ωB97M-V//ωB97X-D3(BJ) predicts that the fragmentation pathway [SiHFCl]⁺ → SiHCl + [F]⁺ (gas phase) (remark: not checked against measurements) has a fragmentation energy at 0 K of 14.48 eV.

r²SCAN+rVV10 gives initially bare Cu(100), after adsorbing 3.9 O per nm² (1.01 nm² cell) (remark: from a provisional projection) a mean ICOHP per O–Cu bond, added O with 4 Cu neighbours of -1.83 eV and an avg. O-Cu bond order from ICOBI, added O on 4 Cu of 0.22.

r2SCAN predicts that polar o-Hf0.5Zr0.5O2 with 3.12% of the cations replaced by Ba and 1.56% of the O sites left vacant as compensation (unstressed, disorder represented by a single Zr16Hf15BaO63 quasirandom cell) has a ⟨ε^S⟩, static relative permittivity of 24.1, a static dielectric constant along the long a axis at fixed strain of 21.1, a static dielectric tensor component ε22 at constant strain of 25.4 and an ε33^S (static, polar axis c) of 25.8.

transition-state theory with Eckart tunneling on ωB97M-V//ωB97X-D3(BJ) gives the gas-phase formation of AlCl2I and SiH2ClI from AlCl3 and SiH2I2 via ligand exchange (remark: not checked against measurements) a common logarithm of the limiting high-pressure reaction probability per collision at 100 °C of -10.8, a common logarithm of the limiting high-pressure reaction probability per collision at 200 °C of -9.7, a common logarithm of the limiting high-pressure reaction probability per collision at 300 °C of -9.0 and a common logarithm of the limiting high-pressure reaction probability per collision at 400 °C of -8.4.

ωB97M-V//ωB97X-D3(BJ) gives the gas-phase electron-impact dissociative ionization Hf(OH) + e⁻ → Hf⁺ + OH + 2e⁻ (remark: not checked against measurements; spin-contaminated; an atom's spin-orbit lowering may be too small) a thermochemical threshold at 0 K of 12.10 eV.

RPBE predicts that an adsorbed bismuth cluster of 4 atoms on the clean Ta-terminated θ-TaN(0001) surface (putative global minimum, unreacted with the surface) (remark: the same calculation in r2SCAN+rVV10 missed its lab check; a larger cell may hold a lower, longer shape) has an average adatom–adatom binding energy per atom of the cluster, isolated-adatom reference (positive = attractive) of -0.17 eV, an energy required to detach a single atom from the cluster onto the bare surface as an isolated adatom of -0.31 eV, a per-atom atomization energy of the supported cluster, to free atoms and the bare surface of 3.89 eV and a splitting energy into 2-atom + 2-atom adsorbed clusters of 0.09 eV.

r²SCAN+rVV10 predicts that AlMe2Cl adsorbate on Si(100)-(2×1) with every dimer atom carrying one H (coverage 0.85 × 10¹⁴ cm⁻², molecular state) has a length of the shortest adsorbate-to-surface Al-H bond of 1.91 Å, a largest change in Al-Cl bond length on adsorption of 0.037 Å and a largest change in Al-C bond length on adsorption of 0.011 Å.

r²SCAN+rVV10 predicts that one Cl atom on free-standing pristine monolayer h-BN (at the transition state for passing through) (remark: bonds of the sheet break open; within the noise) has a harmonic wavenumber of the guest with the sheet held still (3rd highest mode, negative if imaginary) of -83 cm-1.

PBEsol predicts that a single Al adatom on the Al-terminated (001) surface of D0_22-Al3Ti (bulk-truncated surface, most stable termination) (remark: the same calculation in r2SCAN missed its lab check on pure metals' adatoms) has a migration activation energy of 0.70 eV and an activation energy for diffusion (formation + migration), stoichiometric crystal at 300 °C of 1.29 eV.

r²SCAN-D4//ωB97X-D3(BJ) predicts that the dissociative attachment process e + ZrCl3I → I + ZrCl3⁻ in the gas phase (remark: not checked against measurements; a ground state's spin is unsure) has a thermochemical threshold at 0 K of 2.16 eV.

r2SCAN gives a vacancy of B in h-BN [P63/mmc] (at the measured lattice, charge -3) (remark: such values missed their lab check) an initial-state N 1s core-level binding energy shift relative to the pristine crystal for an atom 3.9 Å from the defect center (higher value of 2 inequivalent site types at that distance) of -2.72 eV.

r2SCAN predicts that the point defect Si_i in WC (tungsten carbide) [P-6m2] (remark: not checked against measurements) has an impurity formation energy of Si with μ_Si = E_bulk(Si) of 5.55 eV.

r²SCAN+rVV10 gives the reaction O-H* + butanal → O-(butanal·H)* on β-Si3N4(0001) with 6.0 OH and 6.0 NH per nm² (1.50 nm² cell) (remark: an unconfirmed saddle; the slab has a lower form) a dTS(H–O) of the bond formed in the reaction of 2.07 Å, a dTS(C–O) of the bond formed in the reaction of 1.55 Å, a dTS(O–H) of the bond cleaved in the reaction of 1.86 Å and a lower limit of the transition-state imaginary frequency of 61 cm-1.

ωB97X-D3(BJ) predicts that the reactant complex of the gas-phase reaction Zr(N(CH3)2)4 + cyclo[OSiH2OSiH2] → Zr(OSiH2OSiH2N(CH3)2)(N(CH3)2)3 (singlet; second reactant: a molecular model of a siloxane ring of two Si; surface modeled: silica) has a Zr–N distance (bond broken in the reaction) of 2.22 Å, a Zr–N Mayer BO (bond cleaved in the reaction) of 0.49, a Si–O distance (bond broken in the reaction) of 1.71 Å, a Si–O Mayer BO (bond cleaved in the reaction) of 0.98, a Zr–O distance (bond formed in the reaction) of 3.53 Å and a MBO of the Zr–O bond that forms in the reaction of 0.03.

r2SCAN gives HfO2 in the polar orthorhombic Pca2_1 structure with Gd replacing 6.25% and Ce replacing 3.12% of the cations, charge-balanced by vacancies on 1.56% of the O sites (zero external stress, one special quasi-random Hf29Gd2CeO63 cell, domain-wall-free switching with interchange of the spacer and polar layers) (remark: not checked against measurements) an energy of the switched state referenced to the as-built state, dopants staying on the same sites of 21.8 meV per formula unit and a half of the polarisation reversal 2P_s along the c-axis of 44.5 μC/cm².

r²SCAN-D4/SMD//B3LYP-D4 gives aqueous-phase scission of the silicon–oxygen bond in Si(OSiH3)F2-OSiH3 (a molecular model for SiO2) by HCl (explicit solvation by 3 extra waters, 1 molar etchant in preassociated form, associative channel) (remark: this method missed its lab check; the change with temperature is unreliable) a log10 of the reaction rate per bond in 1/s from the Eyring equation at 80 °C with the preassociated etchant complex at 1 M of -3.3.

r²SCAN with semicore states gives a Ga atom (bonded to 4 O at 1.82 to 1.86 Å) in low-density a-InGaZnO4 model with ρ = 5.53 g·cm⁻³ (undefected host, quenched structure no. 6) (remark: such values missed their lab check; a learned potential made the glass) a ⁷¹Ga NMR quadrupolar coupling parameter C_Q of 12.5 MHz.

a collision-limit estimate on r²SCAN-D4//PBE0-D3(BJ) gives the gas-phase reaction Si(OMe)3(OEt) → Si(OMe)3 + OEt (remark: not checked against measurements) a log₁₀ of the upper-bound high-pressure-limit rate coefficient in s⁻¹ at 200 °C of -32.8, a log₁₀ of the upper-bound high-pressure-limit rate coefficient in s⁻¹ at 300 °C of -23.5 and a log₁₀ of the upper-bound high-pressure-limit rate coefficient in s⁻¹ at 400 °C of -17.0.

HSE06 gives the V_Ge-V_Ge associate in Ge (germanium) (at the measured lattice, charge -3, spin 1/2, about C1 symmetry, nucleus: Ge with 3 Ge at 2.48 to 2.52 Å, 3.29 Å from the atom with the most spin) (remark: probably depends on the cell's size; sensitive to the k-mesh) a net unpaired spin inside the atomic Voronoi polyhedron of 0.151 electrons, an atomic s spin population ρs (PAW sphere) of 0.035 electrons, a p contribution to the site's PAW-sphere spin magnetisation of 0.057 electrons and a d contribution to the site's PAW-sphere spin magnetisation of 0.001 electrons.

rev-vdW-DF2 gives Co(CH3NC(CH3)NCH2)(Me-amd)_ad → Co(Me-amd)_ad + CH3NC(CH3)NCH2_ad on a CoSi(100) slab with a mixed Co/Si top layer (Me-amd: N,N'-dimethylacetamidinate) (remark: this method puts whole depositions too far uphill) a ΔE_rxn (species adsorbed separately) of 0.02 eV.

ωB97X-D3(BJ) gives gaseous Rh(PH3) (name: (phosphine)rhodium) a distance between Rh and P of 2.145 Å.

LAK on r²SCAN geometries predicts that a Zn atom (neighbours O at 1.89, 1.90, 2.02 and 2.02 Å; nearest metal Ga at 2.88 Å; 2.48 Å from the defect) at interstitial H (charge +1; as a hydroxyl; nearest metals Zn at 2.5 Å, Zn at 2.5 Å, In at 2.7 Å, Zn at 2.7 Å and In at 3.0 Å) in amorphous mixed oxide of indium, gallium and zinc in the atomic proportions 2:1:3 (remark: such values missed their lab check; a learned potential made the glass) has a C_Q (e²qQ/h) of ⁶⁷Zn of -24.1 MHz and a quadrupolar asymmetry parameter ηQ of 0.29.

PBE0-D3(BJ) gives the gas-phase reaction Hf(iBu)(OMe)3 → HfH(OMe)3 + Me2C=CH2 a modulus of the imaginary harmonic frequency of the transition structure of 392 cm-1, an interatomic distance between carbon and hydrogen in the transition state, for the bond that breaks of 1.735 Å, an interatomic distance between hafnium and carbon in the transition state, for the bond that breaks of 2.459 Å and a RTS(Hf-H) for bond formation of 1.900 Å.

rev-vdW-DF2//r²SCAN+rVV10 predicts that the reaction Zr* + 4 F* + HCl(g) → ZrF3Cl(g) + HF(g) at the added Zr atom (originally bonded to 6 F) on β-ZrF4(100) with one added ZrF4 unit (1.54 nm² cell) (remark: r2SCAN+rVV10 missed its lab check on which materials etch) has an energy change of the overall reaction per etched atom of 1.57 eV.